Calculated properties

r2SCAN meta-GGA run on Si12O23 in P1 finished: conduction-band density of states effective mass = 1.00 m_0, lightest principal electron mass = 0.36 m_0, energy separation to the next conduction band at the CBM = 0.77 eV, hole density-of-states effective mass = 1.14 m_0, mh* along the lightest direction = 0.37 m_0, splitting between the top two valence bands at the VBM = 1.38 eV
r2SCAN meta-GGA run on KLiZnS2 in I-4m2 finished: conduction-band density of states effective mass = 0.29 m_0, lightest principal electron mass = 0.27 m_0, effective electron mass mn* in the direction of largest mass = 0.36 m_0, energy separation to the next conduction band at the CBM = 1.30 eV, hole density-of-states effective mass = 4.72 m_0, mh* along the lightest direction = 0.88 m_0
r2SCAN meta-GGA run on orthorhombic samarium chromite finished: conduction-band density of states effective mass = 3.95 m_0, lightest principal electron mass = 1.14 m_0, effective electron mass mn* in the direction of largest mass = 1.17 m_0, energy separation to the next conduction band at the CBM = 0.02 eV, hole density-of-states effective mass = 7.97 m_0, mh* along the lightest direction = 4.12 m_0
r2SCAN+rVV10 run on Pb2GeS4 in C2/c finished: conduction-band density of states effective mass = 1.79 m_0, lightest principal electron mass = 0.55 m_0, effective electron mass mn* in the direction of largest mass = 2.10 m_0, energy separation to the next conduction band at the CBM = 0.93 eV, hole density-of-states effective mass = 1.73 m_0, mh* along the lightest direction = 0.20 m_0
r2SCAN meta-GGA run on Sr3P4 in Fdd2 finished: conduction-band density of states effective mass = 0.987 m_0, lightest principal electron mass = 0.46 m_0, effective electron mass mn* in the direction of largest mass = 1.84 m_0, energy separation to the next conduction band at the CBM = 0.12 eV, hole density-of-states effective mass = 4.709 m_0, mh* along the lightest direction = 1.834 m_0
r2SCAN+rVV10 run on Tl2MgHfSe4 in C2/c finished: conduction-band density of states effective mass = 1.37 m_0, lightest principal electron mass = 0.70 m_0, effective electron mass mn* in the direction of largest mass = 1.14 m_0, energy separation to the next conduction band at the CBM = 0.39 eV, hole density-of-states effective mass = 0.34 m_0, mh* along the lightest direction = 0.13 m_0
r2SCAN+rVV10 run on ordered PbI0.5BrCl0.5 in Pmn21 finished: conduction-band density of states effective mass = 1.52 m_0, lightest principal electron mass = 0.39 m_0, effective electron mass mn* in the direction of largest mass = 0.58 m_0, energy separation to the next conduction band at the CBM = 0.49 eV, hole density-of-states effective mass = 1.95 m_0, mh* along the lightest direction = 1.04 m_0
r2SCAN meta-GGA run on RuPSe in P21/c finished: conduction-band density of states effective mass = 1.81 m_0, lightest principal electron mass = 0.60 m_0, effective electron mass mn* in the direction of largest mass = 3.57 m_0, energy separation to the next conduction band at the CBM = 0.32 eV, hole density-of-states effective mass = 0.85 m_0, mh* along the lightest direction = 0.31 m_0